First-principles data

r²SCAN run on ordered MoS₀.₅Se₁.₅, atomically thin sheet, isotropic in-plane strain of +0.75% (remark: doubtful) finished: hole mass (harmonic mean over directions) = 3.154 m_e
GGA-PBEsol run on YYbAl₂O₆ in #164, +2.4% shear, axes [1-100] and [0001] (remark: 4f levels left out) finished: hole mass (harmonic mean over directions) = 1.138 m_e, energy relative to the unstrained cell = 2.763 meV/atom, shear stress = 3.226 GPa
DFT-LDA run on molybdenum diselenide, atomically thin sheet, +2.4% in-plane uniaxial strain perpendicular to the shortest lattice vector, other dimensions fixed finished: hole mass (harmonic mean over directions) = 0.612 m_e, energy relative to the unstrained cell = 6.370 meV/atom, uniaxial stress, positive in tension = 2.707 N/m
SCAN run on rock-salt SrTe in Fm-3m, +3% biaxial strain in the (001) plane finished: hole mass (harmonic mean over directions) = 0.397 m_e, energy relative to the unstrained cell = 16.90 meV/atom, mean in-plane stress, positive in tension = 2.244 GPa
GGA-PBEsol run on ordered Sn₀.₅Si₀.₅O₂ in #4, (001) in-plane biaxial strain of +3% (remark: doubtful) finished: hole mass (harmonic mean over directions) = 4.956 m_e
GGA-PBEsol run on SnGeSi₂O₈ in #71, +3% shear, axes [001] and [100] finished: hole mass (harmonic mean over directions) = 1.309 m_e, energy relative to the unstrained cell = 2.764 meV/atom, shear stress = 3.161 GPa
PBE+D3(BJ) run on Cd₂Hg₂Cl₃I₅ in #25, (001) in-plane biaxial strain of +2% finished: hole mass (harmonic mean over directions) = 0.848 m_e, energy relative to the unstrained cell = 1.300 meV/atom, mean in-plane stress, positive in tension = 0.287 GPa
GGA-PBE run on NaLiGa₂Se₄ in #20, uniaxial [010] strain of +0.5% finished: hole mass (harmonic mean over directions) = 1.211 m_e
GGA-PBE run on ordered Sn₀.₂Si₀.₈C in #160 finished: hole mass (harmonic mean over directions) = 0.615 m_e
GGA-PBE run on monoclinic sodium hydroxide, (001) in-plane biaxial strain of +2%, no out-of-plane cell relaxation (remark: doubtful) finished: hole mass (harmonic mean over directions) = 1.436 m_e
GGA-PBE run on ordered HfSe₁.₅S₀.₅, atomically thin sheet, +1.6% uniaxial strain along the shortest lattice vector finished: hole mass (harmonic mean over directions) = 0.204 m_e, energy relative to the unstrained cell = 2.111 meV/atom, uniaxial stress, positive in tension = 1.073 N/m
GGA-PBE run on Cs3BiSbBr9 in P3m1, -2.4% uniaxial strain along [1-100] finished: hole mass (harmonic mean over directions) = 1.269 m_e, energy relative to the unstrained cell = 0.874 meV/atom, uniaxial stress, positive in tension = -0.279 GPa
GGA-PBE run on W3MoO12 in I4mm, -0.75% biaxial strain in the (100) plane (remark: doubtful: the gap is so narrow that the bands may be inverted) finished: hole mass (harmonic mean over directions) = 1.640 m_e
DFT-LDA run on ScZnAlO₄ in #160, (0001) in-plane biaxial strain of -0.75% (remark: doubtful) finished: hole mass (harmonic mean over directions) = 1.721 m_e
GGA-PBE run on Bi₂FeAlO₆ in #146, (11-20) in-plane biaxial strain of +0.8% (remark: doubtful) finished: hole mass (harmonic mean over directions) = 3.049 m_e
DFT-LDA run on ZrWO₅ in #31 (remark: doubtful) finished: hole mass (harmonic mean over directions) = 2.535 m_e